Computed values

r²SCAN, from the elastic constants predicts that ScInN$_{2}$ in No. 26 has a polycrystalline longitudinal sound velocity of 6.28 km/s, a polycrystalline shear wave velocity v$_{s}$ of 3.03 km/s and an elastic Debye temperature of 410 K.
r²SCAN, from the elastic constants gives Mg$_{2}$SnSiN$_{4}$ in No. 121 a polycrystalline longitudinal sound velocity of 8.04 km/s, a polycrystalline shear wave velocity v$_{s}$ of 4.48 km/s and an elastic Debye temperature of 638 K.
r²SCAN, from the elastic constants predicts that Ca2Ni3O8 in C2/m has a polycrystalline longitudinal sound velocity of 7.16 km/s, a polycrystalline shear wave velocity v$_{s}$ of 3.69 km/s and an elastic Debye temperature of 549 K.
r²SCAN, from the elastic constants predicts that elpasolite-type K$_{2}$NaGaF$_{6}$ has a polycrystalline longitudinal sound velocity of 5.25 km/s, a polycrystalline shear wave velocity v$_{s}$ of 3.02 km/s and an elastic Debye temperature of 414 K.
r²SCAN, from the elastic constants predicts that Zn2PN3 in Cmc21 has a polycrystalline longitudinal sound velocity of 7.87 km/s, a polycrystalline shear wave velocity v$_{s}$ of 4.40 km/s and an elastic Debye temperature of 666 K.
r²SCAN, from the elastic constants gives TiO2-II in Pbcn a polycrystalline longitudinal sound velocity of 9.04 km/s, a polycrystalline shear wave velocity v$_{s}$ of 4.66 km/s and an elastic Debye temperature of 712 K. Experimentally, TiO2 (phase not stated) has a longitudinal speed of sound of 9.15 km/s (298 K) and a transverse speed of sound of 5.15 km/s (isotropic average). Experimentally, TiO2 (rutile, P42/mnm) has a Debye temperature of 726 K (derived from elastic constants).
r²SCAN, from the elastic constants predicts that Ca$_{6}$HfS$_{8}$ in No. 225 has a polycrystalline longitudinal sound velocity of 5.83 km/s, a polycrystalline shear wave velocity v$_{s}$ of 3.49 km/s and an elastic Debye temperature of 397 K.
r²SCAN+rVV10, from the elastic constants gives Sc2GeTe4 in C2/m a polycrystalline longitudinal sound velocity of 3.75 km/s, a polycrystalline shear wave velocity v$_{s}$ of 2.15 km/s and an elastic Debye temperature of 230 K.
r²SCAN+rVV10, from the elastic constants predicts that MgHgTe2 in P-4m2 has a polycrystalline longitudinal sound velocity of 3.14 km/s, a polycrystalline shear wave velocity v$_{s}$ of 1.49 km/s and an elastic Debye temperature of 152 K.
r²SCAN, from the elastic constants gives Li2BaMg(PO4)2 in P-3 a polycrystalline longitudinal sound velocity of 6.76 km/s, a polycrystalline shear wave velocity v$_{s}$ of 3.96 km/s and an elastic Debye temperature of 584 K.
r²SCAN, from the elastic constants gives CdAl$_{4}$As$_{4}$S in No. 160 a polycrystalline longitudinal sound velocity of 5.59 km/s, a polycrystalline shear wave velocity v$_{s}$ of 3.12 km/s and an elastic Debye temperature of 359 K.
r²SCAN+rVV10, from the elastic constants gives MgSb$_{2}$Se$_{4}$ in No. 12 a polycrystalline longitudinal sound velocity of 2.90 km/s, a polycrystalline shear wave velocity v$_{s}$ of 1.52 km/s and an elastic Debye temperature of 157 K.
r²SCAN, from the elastic constants predicts that La$_{5}$AlSi$_{2}$O$_{13}$ in No. 6 has a polycrystalline longitudinal sound velocity of 6.09 km/s, a polycrystalline shear wave velocity v$_{s}$ of 3.19 km/s and an elastic Debye temperature of 438 K.
r²SCAN, from the elastic constants gives Sr3Sn2O7 in Cmc21 a polycrystalline longitudinal sound velocity of 6.12 km/s, a polycrystalline shear wave velocity v$_{s}$ of 3.31 km/s and an elastic Debye temperature of 453 K.
r²SCAN+rVV10, from the elastic constants gives Mg2ZnO3 in P-3m1 a polycrystalline longitudinal sound velocity of 8.20 km/s, a polycrystalline shear wave velocity v$_{s}$ of 4.74 km/s and an elastic Debye temperature of 739 K.
r²SCAN+U, from the elastic constants predicts that AgMn(PO4)2 in P21/c has a polycrystalline longitudinal sound velocity of 5.89 km/s, a polycrystalline shear wave velocity v$_{s}$ of 3.34 km/s and an elastic Debye temperature of 471 K.
r²SCAN, from the elastic constants predicts that Zn2VN3 in Cmc21 has a polycrystalline longitudinal sound velocity of 6.94 km/s, a polycrystalline shear wave velocity v$_{s}$ of 3.52 km/s and an elastic Debye temperature of 521 K.
r²SCAN, from the elastic constants predicts that magnesium chromate in No. 63 has a polycrystalline longitudinal sound velocity of 6.50 km/s, a polycrystalline shear wave velocity v$_{s}$ of 3.86 km/s and an elastic Debye temperature of 551 K.
r²SCAN, from the elastic constants gives aluminum tantalate in No. 60 a polycrystalline longitudinal sound velocity of 7.76 km/s, a polycrystalline shear wave velocity v$_{s}$ of 4.36 km/s and an elastic Debye temperature of 667 K.
r²SCAN, from the elastic constants predicts that calcium metagermanate in No. 2 has a polycrystalline longitudinal sound velocity of 5.55 km/s, a polycrystalline shear wave velocity v$_{s}$ of 3.01 km/s and an elastic Debye temperature of 416 K. As measured, it has a longitudinal speed of sound of 6.01 km/s (wollastonite) and a transverse speed of sound of 3.31 km/s (wollastonite).
r²SCAN, from the elastic constants gives MgZn$_{4}$Te$_{5}$ in No. 82 a polycrystalline longitudinal sound velocity of 3.83 km/s, a polycrystalline shear wave velocity v$_{s}$ of 2.05 km/s and an elastic Debye temperature of 219 K.
r²SCAN+U, from the elastic constants predicts that HfVO$_{4}$ in No. 13 has a polycrystalline longitudinal sound velocity of 6.96 km/s, a polycrystalline shear wave velocity v$_{s}$ of 3.62 km/s and an elastic Debye temperature of 552 K.
r²SCAN, from the elastic constants gives Ga$_{4}$GeSb$_{2}$Te in No. 82 a polycrystalline longitudinal sound velocity of 4.26 km/s, a polycrystalline shear wave velocity v$_{s}$ of 2.51 km/s and an elastic Debye temperature of 272 K.
r²SCAN, from the elastic constants gives Na$_{6}$MgCl$_{8}$ in No. 225 a polycrystalline longitudinal sound velocity of 4.54 km/s, a polycrystalline shear wave velocity v$_{s}$ of 2.66 km/s and an elastic Debye temperature of 307 K.